{"compound": "AlN/Al0.5Ga0.5N on Al0.35Ga0.65N(0001)", "method": "HSE06 with spin–orbit coupling", "ΔEc (Al0.5Ga0.5N relative to AlN) [eV]": -0.797, "computed bandgap of AlN [eV]": 5.27, "computed bandgap of Al0.5Ga0.5N [eV]": 4.27}